Calculations on the (001) surface of ZrCo2Si2 (I4/mmm) (sites: 2) with RPA, on RPBE's structures yield a ΔE_ads of CO at the RPA level of -1.48 eV.
With r2SCAN, we obtain for ZrTiSi4 (Amm2) a V/N of 15 Å^3/atom.
With r2SCAN, we obtain for AgAu3V4O16 (P-1) a V/N of 15 Å^3/atom.
With PBEsol, we obtain for Ti7C6(02-21) surface (R-3) a surface energy per unit area of 2.6 J m-2.
With r2SCAN, we obtain for Ac4Ti3O12 (R-3) a ρ_calc of 8.37 g/cc, a decomposition energy (negative if stable) of -11 meV atom⁻¹ and an atomization energy per atom of 6.93 eV atom⁻¹.
Calculations on Be13BCl5F24 (Cm) with r2SCAN yield a magnetic moment of 0.0 μB per atom.
Calculations on H_i in In2AlAs3 (Cc) with r2SCAN+rVV10, against HSE06's band edges yield a depth of the donor charge transition level from the CBM of 0.35 eV, an acceptor level above the VBM of 0.86 eV, a deepest defect level measured from the nearest band edge of 0.35 eV and an E_f(H_i⁺, E_F = E_VBM) of 1.15 eV.
Calculations on Ti2TaB6(11-21) surface (P6/mmm) with r2SCAN yield a work function Φ of 4.5 eV.
With r2SCAN, we obtain for zinc-blende magnesium selenide(110) surface (F-43m) an ionization energy of 6.5 eV.
With r2SCAN, we obtain for IrCu (P63/mmc) a V/N of 13 Å^3/atom.
Calculations on CeCoGa (Pnma) with r2SCAN yield a largest local moment of 1.11 μ_B, a J_s of 0.00 T and a magnitude of the spin polarisation P at the Fermi energy of 0.00 %.
Calculations on NASICON-type NaSn2(PO4)3(2-1-16) surface (R-3) with r2SCAN (remark: perhaps lowered by a distortion) yield a surface energy per unit area of 1.2 J m-2.
With r2SCAN, we obtain for GdBiO3 (R-3) a ρ_calc of 8.66 g/cc, a decomposition energy (negative if stable) of 81 meV atom⁻¹ and an atomization energy per atom of 5.42 eV atom⁻¹.
With r2SCAN, we obtain for SrZr2CN2(0001) surface (P-3m1) a surface energy per unit area of 1.5 J m-2.
With r2SCAN, we obtain for pentasodium aluminate (Pmmn) a G-modulus of 28 GPa and an E-modulus of 72 GPa.
With r2SCAN+rVV10, we obtain for Hg4SiTe6 (P213) a V/N of 33 Å^3/atom.
With r2SCAN, we obtain for Cs2Sr2TiTa2O10 (Fmm2) a magnetic moment of 0.0 μB per atom.
Calculations on Mg9HgAl4Se16 (C2) with G₀W₀@r2SCAN, before the exciton yield a calculated G0W0 band gap without excitonic effects of 3.45 eV.
With r2SCAN+rVV10, we obtain for the (0001) surface of Ga3Al2O6(AsO4) (R-3) an E_vac − E_VBM (semilocal DFT) of 9.66 eV and a semi-local DFT electron affinity (EA) of 7.00 eV.
Calculations on BeGeN2 (P21) (temperature: 300, carriers: holes, doping: 18) with AMSET in r2SCAN yield a thermopower from AMSET at 300 K for hole doping of 10¹⁸ cm⁻³ of 532 uV/K.
With r2SCAN+rVV10, we obtain for CuIn3P2Te2 (P-4m2) a ρ_calc of 5.46 g/cc and an atomization energy per atom of 3.35 eV atom⁻¹.
With r2SCAN+rVV10, we obtain for Cs2MgBr4 (I4/mmm) a V/N of 36 Å^3/atom.
Calculations on Zr2N2Te (P-3m1) with r2SCAN+rVV10 yield a G-modulus of 74 GPa and an E-modulus of 190 GPa.
Calculations on CsCu8Al5 (I4/mcm) with a learned potential, on a structure that the potential relaxed and DFT didn't yield a mean atomic volume of the structure optimised with a machine-learned potential and not with DFT of 15.47 Å^3/atom, a formation energy from a machine-learning potential on its own relaxed structure without DFT relaxation of -0.055 eV atom⁻¹ and a ML-potential decomposition energy (negative if stable, structure relaxed by the potential and not by DFT) of 133 meV atom⁻¹.
Calculations on double perovskite lanthanum magnesium titanate(112) surface with r2SCAN (remark: perhaps lowered by a distortion) yield a surface energy per unit area of 1.2 J m-2.
Calculations on Ca6Ir (R-3) with r2SCAN (remark: the magnetic order is undecided) yield a largest local moment of 0.09 μ_B, a J_s of 0.01 T and a magnitude of the spin polarisation P at the Fermi energy of 5 %.
Calculations on LuAuO2 (R-3m) with r2SCAN yield a V/N of 16 Å^3/atom.
Calculations on YCuOTe (P4/nmm) with r2SCAN yield an enthalpy of formation of -2.0 eV atom⁻¹.
Calculations on MgScZrN3 (P3112) with r2SCAN yield an enthalpy of formation of -1.8 eV atom⁻¹.
With r2SCAN, we obtain for EuF2 (Fm-3m) a bulk modulus of 77 GPa. When EuF2 (Fm-3m) is measured, the bulk modulus is 64.4 GPa (fluorite, single crystal, 300 K, adiabatic, from single-crystal constants, ultrasonic pulse).
With r2SCAN+rVV10, we obtain for K2Zn13Se14 (P-4m2) a V/N of 23 Å^3/atom.
With r2SCAN+rVV10, we obtain for Zr2VW2ReO16(001) surface (P-1) an E_vac − E_VBM (semilocal DFT) of 8.89 eV and a semi-local DFT electron affinity (EA) of 7.50 eV.